{"formula": "SiBr2I2 adsorbed on Si-terminated tetragonal WSi2(112)", "xc": "optB88-vdW//rev-vdW-DF2", "remark": "the same calculation in rev-vdW-DF2 missed its lab check; an adsorbate has partly split; a pose with a barely broken bond is lower; some starts fell apart, so it may be short-lived", "adsorption energy (negative if bound) [eV]": -1.36, "formation energy (against HBr(g), SiH4(g), HI(g) and H2(g)) [eV]": -4.26}
{"formula": "fivefold-coordinated site on ScF3(100)", "case": "ligand transfer F* + HCl → Cl* + HF, which hands Cl to a top Sc atom (originally bonded to 5 F), 1.62 nm² surface cell", "xc": "r²SCAN+rVV10", "remark": "this method missed its lab check on barriers; a barrierless path may exist; a higher saddle may lie on the way; a lower path may exist; the saddle covers only a later part of the step; the saddle covers only part of the step; the saddle may be that of another motion", "reverse barrier (from the adsorbed products) [eV]": 0.25}
{"formula": "oxidative addition reaction CuCl + CH4 → CuH(CH3)Cl in the gas phase", "xc": "CCSD(T)//ωB97X-D3(BJ)", "remark": "the same calculation in ωB97M-V missed its lab check on transition metals' reaction enthalpies; a large T1 diagnostic; a species has a lower, rearranged form", "reaction enthalpy at 298 K [kJ/mol]": 269.8}
{"formula": "α-SnO", "case": "Al_Sn", "xc": "r²SCAN+rVV10 with HSE06 band edges + a hydrogenic model with r²SCAN's band mass", "remark": "an unsure finite-size correction; this method missed its lab check", "transition level above valence band (+1/0) [eV]": 0.26, "transition level below conduction band (+1/0) [eV]": 0.01}